Calculated properties

Crystal; Case; Theory; Remark; Initial-state contribution to the substrate-referenced hafnium 4f7/2 binding-energy shift [eV]
monoclinic HfO2(-111) fluorinated to 18.3 F atoms/nm²; "surface Hf atom (bonded to 5 F and O, and to N of the adsorbate; 0.7 Å below the adsorbate-free surface's top heavy atom) beside intact adsorbed ZrCp(NMe2)3, adsorbate coverage of 0.76 per nm²"; r2SCAN ΔSCF on r2SCAN+rVV10 geometries; "its lab check passed, but had no case like this; the surface is metastable, as it has a lower form; partly dissociated, with a bond stretched by over 18%; a bond of the surface opens; less sure for a transition metal in a compound"; 1.28